Simulation summary

According to r2SCAN, an In substitutional on Bi in Ba2 Bi1 O6 Ta1 [R-3, #148] (1 in 4) has a lattice constant a of 6.032 Å, a lattice constant c of 14.66 Å, a mean distance from the doped site to its 6 nearest neighbours of 2.222 Å and a change in volume per atom of -2.417 %. According to r2SCAN, an As substitutional on Al in Al1 C1 Ti3 [C2/m, #12] (1 in 7) has a lattice constant a of 5.889 Å, a lattice constant b of 5.881 Å, a lattice constant c of 4.161 Å, a mean distance from the doped site to its 12 nearest neighbours of 2.916 Å and a change in volume per atom of -0.427 %. At the HSE06 level, Ca2 Cl1 N1 [P6_3/mmc, #194] shows a lattice constant a of 3.646 Å, a lattice constant c of 13.27 Å, a density of 2.817 g/cm³, a mean distance to the nearest neighbour of 2.568 Å and a shortest distance between two atoms of 2.433 Å. According to r2SCAN, a S substitutional on Se in Se2 Te1 Zn3 [I-4m2, #119] (1 in 10) has a lattice constant a of 4.109 Å, a lattice constant c of 17.32 Å, a mean distance from the doped site to its 4 nearest neighbours of 2.377 Å and a change in volume per atom of -0.954 %.